Task: estimate the RPBE//rev-vdW-DF2 result for the reaction Ir(CH2CHCH2)3(g) → Ir(s) + 2 CH2CCH2(g) + 3/2 C2H2(g) + 2 H2(g) (remark: this method missed its lab check, putting depositions too far uphill).
Answer: ΔE_rxn (electronic) 4.74 eV, ΔG_rxn (200 °C, each gas at 1 bar) 0.73 eV, ΔG_rxn (300 °C, each gas at 1 bar) 0.03 eV and ΔG_rxn (400 °C, each gas at 1 bar) -0.66 eV

Q: What does r2SCAN+rVV10//rev-vdW-DF2 give for the reaction TaF5(g) + 5 [Al(CH3)2Cl]2(g) → Ta(s) + 5 Al(CH3)2F(g) + 5 Al(CH3)Cl2(g) + 5 CH3(g) (remark: this method missed its lab check, putting depositions too far uphill)?
A: The ΔE_rxn (electronic) is 14.59 eV, the ΔG_rxn (200 °C, each gas at 1 bar) is 6.61 eV, the ΔG_rxn (300 °C, each gas at 1 bar) is 5.12 eV and the ΔG_rxn (400 °C, each gas at 1 bar) is 3.64 eV.

Task: estimate the r2SCAN+rVV10//rev-vdW-DF2 result for the reaction Ru(dmpd)2(g) + 3 CH3CH2OH(g) → Ru(s) + 3 CH3CHO(g) + 7 C2H4(g) (dmpd: 2,4-dimethylpentadienyl) (remark: this method missed its lab check, putting depositions too far uphill).
Answer: ΔE_rxn (electronic) 5.77 eV, ΔG_rxn (200 °C, each gas at 1 bar) 0.14 eV, ΔG_rxn (300 °C, each gas at 1 bar) -0.89 eV and ΔG_rxn (400 °C, each gas at 1 bar) -1.90 eV

Q: What does optB88-vdW//rev-vdW-DF2 give for the reaction Ni(CH2CHCH2)Cp(g) + 2 SiH3CH3(g) → NiSi2(s) + 5 C2H2(g) + 6 H2(g) (remark: this method missed its lab check, putting depositions too far uphill)?
A: The ΔE_rxn (electronic) is 10.75 eV, the ΔG_rxn (200 °C, each gas at 1 bar) is 4.62 eV, the ΔG_rxn (300 °C, each gas at 1 bar) is 3.56 eV and the ΔG_rxn (400 °C, each gas at 1 bar) is 2.47 eV.